Computed values

We ran MS-PBEl on CoGaNbRu (F-43m) and found that its volume is 14.0 Å^3/atom.

When Ni2AuAgSn4 (P2/m) is calculated with LDA, the volume is 18.8 Å^3/atom.